First-principles data

With DFT-r2SCAN, we obtain for BaRu₂B₂ (I4/mmm) a magnetic moment of 0.0 μ_B/atom. Calculations on Nb₃Te₂I₄ (C2/m) with r²SCAN+D4 yield a magnetic moment of 0.0 μ_B/atom. With r²SCAN+rVV10, we obtain for Hg₂SnGeAs₄ (I4̄) a magnetic moment of 0.0 μ_B/atom. With DFT-r2SCAN, we obtain for CoNi₂Ga₄ (I4/mmm) a magnetic moment of 0.2 μ_B/atom. Calculations on Sr₂ScV₂O₉ (P2₁/m) with r²SCAN+U (remark: the magnetic order is undecided) yield a magnetic moment of 0.1 μ_B/atom. Calculations on ThSiS₄ (I4̄2d) with DFT-r2SCAN yield a magnetic moment of 0.0 μ_B/atom. With r²SCAN+rVV10, we obtain for Mg₈Hg₂₃RhSe₃₂ (P4̄2m) a magnetic moment of 0.0 μ_B/atom. Calculations on Ba11Ir4O24 (I41/a) with DFT-r2SCAN (remark: the magnetic order is undecided) yield a magnetic moment of 0.0 μ_B/atom. Calculations on KSiTe (Fm3̄) with r²SCAN+rVV10 yield a magnetic moment of 0.0 μ_B/atom. With r²SCAN+U, we obtain for strontium molybdate(IV) (SrMoO₃) (C2/m) a magnetic moment of 0.0 μ_B/atom. Calculations on Sr₃As₂O₆ (R3̄c) with DFT-r2SCAN yield a magnetic moment of 0.0 μ_B/atom. Calculations on Ba₂Nd₂Zn₂H (I4̄) with r²SCAN+rVV10 (remark: 4f moments left out; the magnetic order is undecided) yield a magnetic moment of 0.1 μ_B/atom.